First-principles data

When the (0001) surface of AgCu3O2 (space group R-3m) (9.2 Å film) is calculated with PBEsol+U+D3, the electron affinity χ is 4.47 eV. We ran DFT (LDA) on the (11-20) face of NaNbO3 (space group R3c, no. 161) (5.4 Å thick) and found that its electron affinity χ is 2.54 eV. We ran DFT-PBE on the (0001) surface of Mg2Pt3O8 (space group R-3m) (14.5 Å film) and found that its electron affinity χ is 5.28 eV. When the (010) surface of In2Ga2PAs3 (space group Cm) (4.1 Å film) is calculated with DFT-PBEsol, the electron affinity χ is 3.68 eV. We ran PBE0@PBE on the (11-20) surface of InAlS3 (space group R3c) (9.4 Å film) and found that its electron affinity χ is 4.12 eV. We ran DFT-PBE on the (110) face of cubic Na2S (9.3 Å thick) and found that its electron affinity χ is 2.31 eV. We ran r2SCAN+D4 on the (001) surface of alpha-cristobalite SiO2 (space group P43212) (7.0 Å film) and found that its electron affinity χ is 4.20 eV. Experiment gives SiO2 (amorphous) an electron affinity of 0.9 eV (300 K, approximate). When the (100) surface of MgZnF4 (space group Cmmm) (6.7 Å film) is calculated with DFT-PBE, the electron affinity χ is 4.78 eV. When the (111) face of cubic diamond (C) (4.1-Å-thick slab passivated with hydrogen) is calculated with DFT-PBE, the electron affinity χ is 1.06 eV. We ran HSE06@PBE on a sheet of Ga2TeSe (space group R3m) (2 layers) (remark: doubtful) and found that its electron affinity χ is 4.24 eV. When a two-dimensional crystal of ordered W0.5Mo0.5S0.5Te1.5 (space group Cm, no. 8) (1L) is calculated with HSE06@PBE (remark: doubtful), the electron affinity χ is 3.63 eV. When a two-dimensional crystal of NiSO (space group R3m, no. 160) (1L) is calculated with DFT (LDA) (remark: doubtful), the electron affinity χ is 5.11 eV.